NbWS4 (Cm), -1% biaxial strain in the (100) plane
functional: DFT (LDA)
density of states within about 0.2 eV of the Fermi level: 0.459 states/eV per atom

YSc3InN5 (Cm)
functional: PET-OMAD-S (machine-learned potential)
formation energy: -1.56 eV/atom

monoclinic SnCdGe2O4 (Cm, #8)
functional: DFT (LDA)
remark: doubtful: it includes the strain energy of another functional's geometry
formation energy: -1.26 eV/atom

Zr2SnPtTe8, sheet
functional: revPBE
density of states within about 0.2 eV of the Fermi level: 0.345 states/eV per atom